Simulation summary

GaAs (space group F-43m, no. 216), Mg_Ga at the Ga core of the vacancy-type Frank partial dislocation, b = 1/3⟨111⟩, line direction ⟨110⟩, stacking fault on (111), lowest-energy core structure found, one defect per 16.0 Å of dislocation line by HSE06 on r2SCAN geometries (remark: not checked against measurements) → most stable charge state at the dislocation core with the Fermi level at mid-gap -1 e, most stable charge state in the bulk with the Fermi level at mid-gap -1 e